Calculated properties

Task: estimate the DD-PBE0 on HSE06 geometries result for a substitutional Ca impurity at the Al site neighboring a substitutional F impurity at the O site in α-Al₂O₃ (R-3c) (charge +2, spin 1, about C1 symmetry, nucleus: Al with 6 O at 1.80 to 2.13 Å, 6.47 Å from the atom with the most spin).
Answer: ²⁷Al quadrupolar coupling constant -6.69 MHz and Voronoi atomic spin population ρ -0.008 electrons

Q: What does r2SCAN on HSE06 geometries give for a substitutional Os impurity at the Al site in AlN (charge 0, spin 1/2, about Cs symmetry, nucleus: Al with 4 N at 1.89 to 1.92 Å, 3.3 Å from the atom with the most spin, mean of 2 alike)?
A: The ²⁷Al quadrupolar coupling constant is 3.26 MHz and the Voronoi atomic spin population ρ is 0.003 electrons.